Simulation summary

Q: What does LAK ΔSCF on r²SCAN geometries give for an O atom (bonded to 2 Hf at 1.95 to 1.96 Å with an angle of 141°; 4.5 Å into the amorphous HfO2 from the electrode's outer plane) in a stack of amorphous HfO₂ layer between (001)-oriented TiN electrodes with an additional 5.2 oxygen atoms per square nanometre (remark: atoms' shifts narrowly missed their lab check; one small model of the interface; the stack has a lower, rebuilt form; the shift's zero is unsure by a few tenths of an eV)?
A: The O 1s binding energy shift relative to the average in amorphous HfO₂ at 3 to 5.5 Å from the metal is -0.58 eV.

Q: What does HSE06 ΔSCF on r²SCAN+rVV10 geometries give for a surface In atom (bonded to 3 O, and to C of the adsorbate; 0.5 Å below the adsorbate-free surface's top heavy atom) beside reacted (3-dimethylaminopropyl)dimethylindium (split into C6H15InN (on O) and CH3 (on In)) on clean a-InGaZnO₄ slab (coverage 0.86 × 10¹⁴ cm⁻²) (remark: its lab check passed, but had no case like this; one small patch, and a learned potential made the glass; other products may be lower)?
A: The binding energy offset of the indium 3d5/2 photoemission peak from the substrate's own peak is -0.50 eV.

Q: What does HSE06 on r²SCAN geometries give for an O atom (bonded to 2 Ga and 1 Zn; 2.71 Å from the defect) at an O vacancy (charge 0; the missing O was bonded to 2 Ga and 2 Zn; nearest metals Ga at 1.5 Å, Ga at 1.7 Å, Zn at 2.5 Å, Zn at 2.6 Å and Ga at 3.3 Å) in non-crystalline Ga-Zn oxide of metal composition Ga:Zn = 5:1 (remark: such values missed their lab check; a learned potential made the glass)?
A: The electric quadrupole coupling constant C_Q of the O-17 nucleus is 5.98 MHz.

Q: What does r²SCAN+rVV10 give for the band of the C-C stretch of CH3 bonded to C (mixed with the wag of CH2 bonded to C and Si; one mode per cell) at the reacting site after the step Si-H* + Si(nPr)Cl3 → Si-Si(nPr)Cl2* + HCl on dimerized Si(100) slab (2×1 reconstruction, one terminal H per dimer atom) (A_cell = 1.2 nm²) (remark: the product may have lower forms)?
A: The avg. bond length (stretching bonds) is 1.524 Å, the Cartesian spring constant between the bonded atoms along the internuclear axis is 18.2 eV/Å² and the relative contribution of the named vibration to the band is 53 %.

Task: estimate the r²SCAN-D4/SMD//B3LYP-D4 result for the wet-etch reaction in which liquid water breaks the Si-Si bond of silicon modeled as a SiF₃-Si(SiH₃)₃ cluster (associative reaction in pure water with 3 more waters included explicitly) (remark: this method missed its lab check).
Answer: effective activation Gibbs energy at 25 °C (maximum rise above the lowest preceding minimum, reactants included) 60.9 kJ mol⁻¹ and log10 of the reaction rate per bond in 1/s from the Eyring equation for pure water at 25 °C 2.1

Task: estimate the LAK on r²SCAN geometries result for a Zn atom (bonded to 4 O; 2.37 Å from the defect) at interstitial H (charge +1; as a hydroxyl; nearest metals Zn at 2.4 Å, In at 2.5 Å, In at 2.8 Å, In at 3.0 Å and In at 3.1 Å) in amorphous In-Ga-Zn-O (In:Ga:Zn = 5:1:3) (remark: such values missed their lab check; a learned potential made the glass).
Answer: ⁶⁷Zn quadrupolar coupling constant C_Q 4.0 MHz

Q: What does ωB97M-V/SMD//B3LYP-D4 with 12 explicit outer waters give for the formation of [Fe(H₂P₂O₇)(H₂O)₄]⁺ from [Fe(H₂O)₆]³⁺ and H₂P₂O₇²⁻ in aqueous solution with release of 2 H₂O (ligand, in any protonation state: pyrophosphate) (remark: this method missed its lab check; the method's mean absolute error on like measurements is 1.8 log units)?
A: The decadic logarithm of the complexation constant at 25 °C is 6.3 and the Δ_rG° at 25 °C is -36.1 kJ mol⁻¹.

Task: estimate the r2SCAN result for an O atom (bonded to 1 Ga and 2 Zn; 3.03 Å from the defect) at an O vacancy holding one H (charge -1; as H on metal; the missing O was bonded to 1 Ga and 3 Zn; nearest metals Zn at 1.4 Å, Zn at 1.4 Å, Zn at 1.6 Å, Zn at 3.4 Å and Zn at 3.4 Å) in amorphous In-Ga-Zn oxide (In:Ga:Zn = 1:3:6) (remark: such values missed their lab check; a learned potential made the glass; metals trap two of the electrons, and in HSE06 such forms are almost never as stable as charge +1).
Answer: electric quadrupole coupling constant C_Q of the O-17 nucleus 5.33 MHz and electric field gradient asymmetry parameter 0.26

Task: estimate the harmonic transition-state theory on RPBE//rev-vdW-DF2 result for the dissociation step *AlH(CH₃)₂I → *AlH(CH₃)I + *CH₃ on the (111) facet of Al₃Sc terminated by both Al and Sc (remark: only an estimate, as no saddle converged; further bonds break past the saddle).
Answer: log10(k_1/s⁻¹), forward step, T = 200 °C 2.4, log10(k_1/s⁻¹), forward step, T = 300 °C 4.3, log10(k_1/s⁻¹), forward step, T = 400 °C 5.6 and log10 k_b (s⁻¹ per site, unit coverages) at 300 °C 4.8

Task: estimate the HSE06 on r²SCAN geometries result for an O atom (bonded to 1 In and 3 Zn; 2.66 Å from the defect) at an O vacancy holding two H (charge 0; as two H on metals; the missing O was bonded to 2 In and 2 Zn; nearest metals Zn at 1.8 Å, In at 2.2 Å, In at 2.4 Å, Zn at 3.0 Å and Ga at 3.4 Å) in amorphous In-Ga-Zn-O (In:Ga:Zn = 1:1:2) (remark: such values missed their lab check; a learned potential made the glass).
Answer: electric quadrupole coupling constant C_Q of the O-17 nucleus 1.16 MHz

Q: What does scalar-relativistic PBE0 give for the H–Li pair (neutral atoms, isolated) (lowest electronic state found, head-on collision, vs. center-of-mass energy) (remark: not checked against measurements)?
A: The distance of closest approach at 1 eV is 0.947 Å, the distance of closest approach at 3 eV is 0.841 Å, the distance of closest approach at 10 eV is 0.636 Å, the distance of closest approach at 30 eV is 0.3928 Å, the distance of closest approach at 100 eV is 0.1934 Å and the distance of closest approach at 300 eV is 0.0945 Å.

Q: What does r²SCAN+rVV10 give for the etch step (*O)4Si + HF(g) + H2O(g) → (*O)3SiF + *OH + H2O(g) (HF breaking the Si-O back bond, with H2O as the proton's relay) on bare α-quartz SiO2(0001), closed by siloxane bridges (1.44 nm² cell) (remark: one edge is a state of the slab's back)?
A: The calculated electronic band gap of the thin slab prior to the step, with surface states included is 6.52 eV.

Task: estimate the G0W0 from r²SCAN + r²SCAN relaxation energies result for Bᵢ in monoclinic HfO₂ (remark: a lower state may be missing; the host's gap may be too narrow; not converged with the cell's size; not checked against measurements).
Answer: (-/+) charge transition level above the VBM 5.05 eV

Q: What does LDA give for Zn-Zr co-doped wurtzite AlN with 16.7% Zn and 16.7% Zr on the cation sites ((0001) film, in-plane biaxial strain -2%, a single quasi-random Al₃₂Zn₈Zr₈N₄₈ configuration) (remark: the same calculation in r2SCAN+rVV10 missed its lab check)?
A: The basal-plane high-frequency permittivity ε_∞,11, 3 ∥ c is 5.70 and the out-of-plane optical dielectric constant (parallel to c) is 5.92.

Q: What does ωB97X-D3(BJ) give for the gas-phase protolysis Ru(EtCp)2 + HI → Ru(EtCp)I + EtCpH (EtCpH: 1-ethylcyclopentadiene)?
A: The r(Ru–I) for the bond formed in the first product is 2.56 Å, the BO_Mayer(Ru–I) of the new bond in product 1 is 0.96, the charge on Ru in the first product from Hirshfeld population analysis is 0.27 e, the newly formed H–C bond distance in product 2 is 1.11 Å and the Mayer's bond order for the new hydrogen-carbon bond in the second-listed product is 0.92.

Q: What does ωB97M-V/C-PCM//B3LYP-D4 give for the wet-etch step in which aqueous F⁻ breaks the Ge-N bond of Ge(OH)₃-NHGe(OH)₃ (a surface cluster model of surface-oxidized germanium nitride) (3 additional explicit water molecules, 1 M etchant, associative mechanism) (remark: this method missed its lab check; the change with temperature is unreliable)?
A: The lg(k/s⁻¹) per bond from Eyring theory at 80 °C and c(etchant) = 1 mol/L is 5.4.

Task: estimate the rev-vdW-DF2 result for the elementary step CHOH* + * → HCO* + H* on Ir(111) (remark: not checked against measurements).
Answer: reaction energy with each species adsorbed separately -0.30 eV

Task: estimate the dielectric-dependent range-separated hybrid r²SCAN result for S on W's site in free-standing monolayer WS2 (2H) under 4% biaxial tension (remark: a charge is only barely stable; such values missed their lab check).
Answer: (0/+) charge transition level above the VBM 0.06 eV, (0/+) charge transition level below the CBM 1.85 eV and ε(+1/0) − E_vac -6.11 eV

Q: What does ωB97M-V/SMD//B3LYP-D4 give for the second transition state in the aqueous cleavage of the Si-N bond of Si(NH2)2F-NHSiH3 (a cluster model of silicon nitride) by water (6 further explicit waters, in pure water, associative path; at this point: H transfer)?
A: The Wiberg bond index of the Si–N bond to the leaving group is 0.78, the IAO-derived charge of the silicon center is 1.81 e and the charge of the departing N atom in the intrinsic atomic orbital basis is -1.18 e.

Task: estimate the RPBE result for a single Rh adatom on bare ZrN(100) (unreacted with the surface) (remark: the same calculation in r2SCAN+rVV10 missed its lab check).
Answer: energy required to remove the adatom from the surface to vacuum as a free atom 3.94 eV

Task: estimate the scalar-relativistic LDA result for the Li–Te pair (neutral atoms, isolated) (classical trajectories on the repulsive branch of the lowest potential curve found, at the stated c.m. energy) (remark: not checked against measurements).
Answer: diffusion cross section at 100 eV 2.24 Å², diffusion cross section at 300 eV 1.19 Å², diffusion cross section at 1000 eV 0.499 Å² and diffusion cross section at 3000 eV 0.199 Å²

Q: What does r2SCAN give for an O atom (bonded to 1 In and 2 Ga; 2.68 Å from the defect) at an O vacancy holding two H (charge +2; as one H on metal and a hydroxyl; the missing O was bonded to 2 In and 1 Ga; nearest metals Ga at 1.9 Å, In at 2.1 Å, In at 2.2 Å, Ga at 3.2 Å and Ga at 3.2 Å) in amorphous In-Ga-Zn oxide (In:Ga:Zn = 1:3:2) (remark: such values missed their lab check; a learned potential made the glass)?
A: The electric quadrupole coupling constant C_Q of the O-17 nucleus is 5.41 MHz and the electric field gradient asymmetry parameter is 0.60.

Q: What does transition-state theory on r²SCAN+rVV10 give for the reaction [C4H9S]* + Hf(NMe2)4 → NMe2* + [C4H9S]Hf(NMe2)3 (Hf(NMe2)4 = tetrakis(dimethylamido)hafnium) at a full inhibitor layer of butanethiol (bound by BuSH → C4H9S* + ½ H2; 6.1 per nm²) on bare Cu(111) (1.48 nm² cell, gas at 10 Pa) (remark: not checked against measurements; a surface atom is drawn up, over an unknown barrier; an inhibitor lifts off the surface, over an unknown barrier; from a constrained structure, not a true saddle; includes a rearrangement of the surface; the top may be a constrained point on the way into the layer; with estimated vibrations)?
A: The Arrhenius activation energy of the reaction from the adsorbed state at 250 °C is 3.49 eV, the log10(A / s⁻¹) for the reaction from the adsorbed state at 250 °C is 9.9, the log10 of the rate constant from the adsorbed state in s⁻¹ at 250 °C is -23.7 and the log10 of the reaction probability per impingement at T = 250 °C is -39.3.

Q: What does transition-state theory on ωB97M-V//r²SCAN+rVV10 give for the reaction O-H* + Ru(EtCp)2 → O-Ru(EtCp)* + EtCpH (Ru(EtCp)2 = bis(ethylcyclopentadienyl)ruthenium) at a full inhibitor layer of acetylacetone (enol) (bound by Hacac + OH* → C5H7O2* + H2O; 3.0 per nm²), less one molecule per cell, on hydroxylated m-ZrO₂(-111) with 4.5 × 10¹⁴ bridging OH/cm² (in-plane cell area 1.33 nm², pressure of the gas 10 Pa) (remark: not checked against measurements; no saddle was found; the products lie above the transition state; the reference layer relaxed to a lower form; with estimated vibrations)?
A: The log10 of the net rate per site in s⁻¹ at 150 °C, ignoring competing reactions is -17.2, the log10 of the net rate per site in s⁻¹ at 250 °C, ignoring competing reactions is -14.2 and the log10 of the net rate per site in s⁻¹ at 350 °C, ignoring competing reactions is -12.2.